{"compound": "the reaction SiBrCH3* → SiCH3* + Br* on Si-terminated Mo5Si3(110)", "method": "rev-vdW-DF2", "remark": "not checked against measurements", "reaction energy (each species adsorbed separately) [eV]": -0.51}
{"compound": "ferroelectric LiNbO3", "space_group": "R3c", "system": "Cu on Nb's site, with the pure elements as reservoirs", "method": "rev-vdW-DF2 with HSE06 band edges", "remark": "not checked against measurements", "formation energy with Fermi level in mid gap [eV]": 9.68, "most stable charge with Fermi level in mid gap [e]": -2}
{"compound": "orthorhombic phosphorus (P)", "space_group": "Cmce", "system": "black phosphorus structure, a < c < b, uniaxial tension along [001], other stresses relaxed", "method": "HSE06 on r2SCAN+rVV10 geometries", "remark": "on a coarse k-mesh that may miss the band edges", "band gap (at r2SCAN+rVV10's highest stress) [eV]": 0.00}
{"compound": "HZO (HfZrO4)", "space_group": "Pc", "system": "Mg-for-Hf substitution paired with a W-for-Hf substitution, polar orthorhombic phase, Hf and Zr in alternate (001) planes, charge +1, spin 1/2, about C1 symmetry, nucleus: W with 7 O at 1.77 to 2.27 Å, part of the defect, 3.77 Å from the atom with the most spin", "method": "PBEsol on HSE06 geometries", "remark": "transition-metal guests' couplings missed their lab check; the isotropic part lacks core polarization", "axial ¹⁸³W hyperfine coupling b (A∥ = a + 2b) [MHz]": -0.10}
{"compound": "cubic boron arsenide (BAs)", "space_group": "F-43m", "system": "compression ∥ [110], all other σij = 0", "method": "HSE06 on r2SCAN geometries", "remark": "on a coarse k-mesh that may miss the band edges", "band gap (at r2SCAN's highest stress) [eV]": 0.00}
{"compound": "amorphous InGaZnO4 of low density (4.75 g/cm³)", "system": "O vacancy holding two H (charge 0)", "method": "r²SCAN", "remark": "not checked against measurements; a learned potential made the glass; with the core hole its sign may differ; some sites include a lasting rearrangement of the glass", "initial-state O 1s binding-energy shift (averaged over the O within 4 Å of the defect, relative to the same atoms without it, mean over 10 sites) [eV]": 0.01, "initial-state O 1s binding-energy shift (averaged over the O within 4 Å of the defect, relative to the same atoms without it, lowest of 10 sites) [eV]": -0.13, "initial-state O 1s binding-energy shift (averaged over the O within 4 Å of the defect, relative to the same atoms without it, highest of 10 sites) [eV]": 0.11, "scatter (1σ) of the initial-state O 1s binding-energy shift (among 10 sites, each averaged over the O within 4 Å of the defect, relative to the same atoms without it) [eV]": 0.07}
{"compound": "originally adsorbate-free amorphous Al2O3 following an uptake of 2.7 HBr per nm²", "system": "simulation cell with a 1.11 nm² cross-section parallel to the surface", "method": "r2SCAN+rVV10", "remark": "a rebuilt layer, which a real surface needn't reach; one patch of a glass that a learned potential made", "mean Bader charge (added H bonded to 1 O) [e]": 0.63, "mean H-O bond length (added H bonded to 1 O) [Å]": 0.987}
{"compound": "hexagonal zinc sulphide (ZnS)", "space_group": "P6_3mc", "system": "hexagonal wurtzite, tensile loading parallel to [10-10], cell otherwise free to deform", "method": "r²SCAN", "true tensile stress (at 15% tensile strain) [GPa]": 12.1, "true tensile stress (at 15.4% tensile strain) [GPa]": 12.2, "true tensile stress (at 15.8% tensile strain) [GPa]": 12.2, "true tensile stress (at 17.5% tensile strain) [GPa]": 11.9, "true tensile stress (at 20% tensile strain) [GPa]": 5.88}
{"compound": "a-InGaO (In:Ga = 3:1)", "system": "O atom (bonded to 3 In; 2.05 Å from the defect) at an O vacancy holding two H (charge +2; as one H on metal and a hydroxyl; the missing O was bonded to 2 In and 2 Ga; nearest metals Ga at 1.8 Å, In at 2.4 Å, Ga at 2.4 Å, In at 2.4 Å and Ga at 3.4 Å)", "method": "r²SCAN", "remark": "such values missed their lab check; a learned potential made the glass", "quadrupole coupling C_Q of ¹⁷O [MHz]": 2.87, "field-gradient asymmetry η": 0.11}
{"compound": "orthorhombic hafnia (HfO2)", "space_group": "Pca2_1", "system": "Mg-for-Hf substitution paired with a Si-for-Hf substitution, charge -3, C1 symmetry, local vibrational mode: the highest of 2, mainly a stretch of O-Si", "method": "r²SCAN", "share of the mode's kinetic energy (on an O 1.67 Å from the defect's Si)": 0.63, "share of the mode's kinetic energy (on the defect's Si)": 0.19}
{"compound": "amorphous Ga2O3", "system": "O atom (bonded to 3 Ga; 2.90 Å from the defect) at an O vacancy (charge 0; the missing O was bonded to 3 Ga; nearest metals Ga at 1.4 Å, Ga at 1.7 Å, Ga at 2.3 Å, Ga at 3.3 Å and Ga at 3.4 Å)", "method": "HSE06 on r2SCAN geometries", "remark": "such values missed their lab check; a learned potential made the glass; includes a lasting rearrangement of the glass", "quadrupole coupling C_Q of ¹⁷O [MHz]": 6.14}
{"compound": "F-covered Ru(10-10) (1.1 F atoms per nm² on the terrace)", "system": "etch step *Ru + *F → RuF(g) (the Ru is an adatom, and takes F from the terrace), simulation cell with a 0.92 nm² cross-section parallel to the surface", "method": "rev-vdW-DF2//r2SCAN+rVV10", "remark": "not checked against measurements; its electronic state is in doubt; r2SCAN+rVV10's magnetism here may be an artefact; the open-shell product is less sure", "reaction energy (to the separated products) [eV]": 6.27, "desorption energy of the gaseous product [eV]": 6.13, "desorption energy of the gaseous product (from its lowest adsorbed form found) [eV]": 6.65}
{"compound": "Ga on Al's site near the interface of amorphous Al2O3 on amorphous In3GaZn2O8", "system": "5.1 Å into the amorphous Al2O3 from interface 1, at a site bonded to 5 O, Fermi level at the VBM of amorphous In3GaZn2O8, against α-Ga and fcc Al", "method": "HSE", "remark": "one site in one model; a hybrid's energy for a metal is a doubtful reference; not checked against measurements", "formation energy (charge 0) [eV]": 3.02}
{"compound": "InF3(01-12)", "system": "ligand transfer F* + HI → I* + HF, which hands I to a top In atom (originally bonded to 6 F), 1.17 nm² cell", "method": "transition-state theory on RPBE//r2SCAN+rVV10", "remark": "r2SCAN+rVV10 missed its lab check on barriers", "log10 of the rate of crossing the barrier in s⁻¹ (from the gas at 1 Torr, per free site, 150 °C)": -0.7, "log10 of the rate of crossing the barrier in s⁻¹ (from the gas at 1 Torr, per free site, 250 °C)": 0.1, "log10 of the rate of crossing the barrier in s⁻¹ (from the gas at 1 Torr, per free site, 350 °C)": 0.6}
{"compound": "amorphous gallium zinc oxide (Ga:Zn = 1:2 in atomic ratio) with interstitial oxygen", "system": "at a site where it rests at charge 0 as a peroxide ion, with O bonded to Zn at 1.97 Å, Zn at 2.04 Å, Zn at 2.20 Å, and O bonded to Zn at 2.01 Å, Ga at 2.20 Å, Zn at 2.50 Å", "method": "DD-PBE0", "remark": "a learned potential made the glass; not checked against measurements, and a related check on crystals missed; a single hole may be bound too weakly; one site in one model", "effective correlation energy U [eV]": -0.95}
{"compound": "CuAl", "space_group": "C2/m", "system": "interstitial F next to a vacancy of Cu, vacancy on the 4i Cu site whose nearest neighbor is Al at 2.38 Å, cell with β = 125°", "method": "r2SCAN + defect scattering theory", "remark": "not checked against measurements", "residual resistivity in the dilute limit (averaged over directions) [μΩ cm per at.%]": 16.0, "residual resistivity in the dilute limit (along a) [μΩ cm per at.%]": 19.3, "residual resistivity in the dilute limit (along b) [μΩ cm per at.%]": 14.4, "residual resistivity in the dilute limit (along c) [μΩ cm per at.%]": 13.0}
{"compound": "polar orthorhombic (Pca21) ZrO2 with La on 3.12% of the cation sites and Cl on 1.56% of the anion sites", "system": "zero stress, single Zr31LaO63Cl SQS cell, homogeneous polarization switching with polar and spacer layers interchanged", "method": "r²SCAN", "remark": "the same calculation in r2SCAN+rVV10 missed its lab check; another path to the same state is lower; real films switch at far lower fields", "intrinsic coercive field from the path's steepest slope (forward) [MV/cm]": 10.4, "intrinsic coercive field from the path's steepest slope (backward) [MV/cm]": 6.6}
{"compound": "adsorbate-free Pt (111) facet", "system": "O atom (bonded to 3 Pt of the surface) of reacted N2O (split into N2 (on Pt) and O (on Pt)), adsorbate coverage of 0.94 per nm²", "method": "r2SCAN+rVV10", "remark": "other products may be lower", "shortest bond length O-Pt (to the surface) [Å]": 2.03, "longest bond length O-Pt (to the surface) [Å]": 2.04, "height above the adsorbate-free surface's top heavy atom [Å]": 1.2}
{"compound": "amorphous indium gallium zinc oxide with an atomic ratio of In:Ga:Zn = 2:1:2", "system": "Zn atom (bonded to 4 O; 3.51 Å from the defect) at interstitial H (charge -1; as H on metal; nearest metals Zn at 1.7 Å, Zn at 1.8 Å, In at 3.0 Å, Ga at 3.0 Å and In at 3.2 Å)", "method": "r²SCAN", "remark": "such values missed their lab check; a learned potential made the glass; usually not the lowest form at this charge; the sign means little, as η is near 1", "quadrupole coupling C_Q of ⁶⁷Zn [MHz]": -19.9, "field-gradient asymmetry η": 0.90}
{"compound": "silicon-I", "system": "substitutional Te paired with a F interstitial, charge 0, spin 1/2, about C3v symmetry, nucleus: Te with 4 Si at 2.61 to 2.90 Å, part of the defect, 2.61 Å from the atom with the most spin", "method": "HSE", "remark": "the cell is far too small for this state; sensitive to the k-mesh; the isotropic part lacks core polarization; in a test radical the isotropic part was over 25% off the all-electron value", "isotropic ¹²⁵Te hyperfine coupling a [MHz]": -1699, "axial ¹²⁵Te hyperfine coupling b (A∥ = a + 2b) [MHz]": -39.9}
{"compound": "β-Si3N4(0001) surface terminated with 6.0 NH2 and 6.0 NH per nm²", "system": "band of the C-C stretch of CH bonded to two C and Ru (the lower in wavenumber of 2 such; one mode per cell) at the reacting site after the step N-H* + RuCp2 → N-Ru(C5H5)* + CpH, cell covering 1.5 square nanometres", "method": "HSE06-D3(BJ)", "remark": "not checked against measurements; the product may have lower forms", "infrared intensity (per cell, field normal to the surface) [km/mol]": 8.1}
{"compound": "reaction ZrCpCl2* + Al(CH3)2Cl2* → Zr(CH3)CpCl2* + Al(CH3)Cl2* on Al-terminated D023-ZrAl3(110)", "method": "rev-vdW-DF2", "remark": "this method missed its lab check", "activation barrier from the separately adsorbed reactants [eV]": 1.65}
{"compound": "amorphous indium gallium zinc oxide with an atomic ratio of In:Ga:Zn = 1:3:2", "system": "O atom (bonded to 3 Ga; 2.90 Å from the defect) at an O vacancy (charge 0; the missing O was bonded to 1 In and 2 Ga; nearest metals Ga at 1.8 Å, In at 1.8 Å, Ga at 2.8 Å, Ga at 3.3 Å and Zn at 3.3 Å)", "method": "r²SCAN", "remark": "such values missed their lab check; a learned potential made the glass", "quadrupole coupling C_Q of ¹⁷O [MHz]": 5.11, "field-gradient asymmetry η": 0.22}
{"compound": "an extra O atom in amorphous W2C", "system": "mean over cells, without zero-point energy", "method": "r²SCAN", "remark": "not checked against measurements; a most stable site has a host atom moved to another place, and a lower one may have been missed; a learned potential made the glass", "solution energy at the most stable site (per atom, from triplet O2 gas) [eV]": -2.51}
{"compound": "In vacancy in the interfacial region of pseudomorphic In0.5Ga0.5As on InP(001)", "system": "depth in InP = 0.8 Å relative to interface 1, first-shell neighbours 2×As, 2×P", "method": "HISS", "remark": "one site in one model; a metastable level in HSE06; the defect moves or rebonds away from this site; a broken-symmetry spin state; the same calculation in HSE06 missed its lab check", "transition level above valence band of In0.5Ga0.5As (0/-1) [eV]": 0.51}
{"compound": "gaseous TiCl3(dmae)", "system": "name: trichloro(2-dimethylaminoethoxo)titanium", "method": "ωB97M-V//ωB97X-D3(BJ)", "change in the cation's energy on relaxing from the neutral's geometry (the cation is rearranged) [eV]": -1.88, "change in the anion's energy on relaxing from the neutral's geometry [eV]": -0.56}
{"compound": "regular oxygen atom near the interface of amorphous Al2O3 on ZnO(11-20)", "system": "5.3 Å into the amorphous Al2O3 from interface 2, total charge +1, reaction: among the atoms of O-H, a step that breaks O-Al, Al-O, Al-O, Al-O and O-H and forms O-H, Al-O, Al-O, Al-O, Al-O and Al-O", "method": "r²SCAN", "remark": "one path at one site in one model; a more direct path may be much lower; HSE06 and r2SCAN have different tops; only H's modes are counted; not checked against measurements", "zero-point correction to the forward barrier (with hydrogen) [eV]": -0.140, "zero-point correction to the forward barrier (with deuterium) [eV]": -0.099, "zero-point correction to the reverse barrier (with hydrogen) [eV]": -0.129, "zero-point correction to the reverse barrier (with deuterium) [eV]": -0.091, "zero-point correction to the reaction energy (with hydrogen) [eV]": -0.011, "zero-point correction to the reaction energy (with deuterium) [eV]": -0.008}
{"compound": "bilayer of GaSe-type GaInS2 (S-In-Ga-S from the bottom) on PtSe2 in AbC AbbA stacking", "system": "sites labeled bottom to top, uppercase for anions and lowercase for cations, strained to the same lattice parameter", "method": "optB86b-vdW", "remark": "not checked against measurements", "electrostatic potential step (vacuum above minus below) [mV]": 421.2, "interlayer shear mode of rigid layers [cm-1]": 16.5, "interlayer breathing mode of rigid layers [cm-1]": 24.2}
{"compound": "zircon-type ZrSiO4", "system": "N-for-O substitution paired with a P-for-Si substitution, charge +1, spin 1/2, about Cs symmetry, nucleus: O with 1 P at 1.54 Å and 2 Zr at 2.24 to 2.37 Å, 2.65 Å from the atom with the most spin, mean of 2 alike", "method": "DD-PBE0 on HSE06 geometries", "isotropic ¹⁷O hyperfine coupling a [MHz]": -3.10, "axial ¹⁷O hyperfine coupling b (A∥ = a + 2b) [MHz]": -5.37, "quadrupole coupling eQVzz/h of ¹⁷O [MHz]": -5.34, "net spin on the atom (in its Voronoi cell) [electrons]": 0.027}
{"compound": "interstitial H near the interface of amorphous Al2O3 on bixbyite In2O3(001)", "system": "1.2 Å into the amorphous Al2O3 from interface 1, bonded to 1 O at charge +1, bonded to 2 In at charge -1", "method": "r²SCAN", "remark": "one site in one model; a metastable level in HSE06; its depth differs with its charge; the same calculation in HSE06 missed its lab check", "transition level above valence band of bixbyite In2O3 (0/-1) [eV]": 1.07}
{"compound": "gas-phase electron-impact dissociative ionization of WOCl4·py to neutral WOCl4 + pyridine⁺, with 2 electrons outgoing", "system": "py: pyridine", "method": "B2GP-PLYP-D3(BJ)//ωB97X-D3(BJ)", "remark": "not checked against measurements", "thermochemical threshold energy at 0 K [eV]": 10.31}
{"compound": "wurtzite AlN", "space_group": "P63mc", "system": "vanadium (V, which isn't a vacancy) on Al's site, charge -1, spin 3/2, about C1 symmetry, nucleus: Al with 4 N at 1.86 to 1.91 Å, 3.03 Å from the atom with the most spin", "method": "HSE", "remark": "the isotropic part lacks core polarization", "isotropic ²⁷Al hyperfine coupling a [MHz]": 4.71, "axial ²⁷Al hyperfine coupling b (A∥ = a + 2b) [MHz]": 0.66}